Calculated properties

At the PBEsol+DMFT level, the (100) surface of WNi3 [I4/mmm] (3.5 Å film) shows a theoretical band gap of 0.00 eV. At the vdW-DF3-opt1 level, the (100) surface of orthorhombic Y2CuSe [Cmcm, orthorhombic] (3.9 Å film) shows a theoretical band gap of 0.00 eV. At the MS-B86bl level, a freestanding sheet of monoclinic Sb6S4Te5 [C2/m, monoclinic] (1 layer) shows a theoretical band gap of 0.69 eV. According to r2SCAN, monoclinic HfTiPd4O12 [C2/m, monoclinic] has a theoretical band gap of 1.14 eV.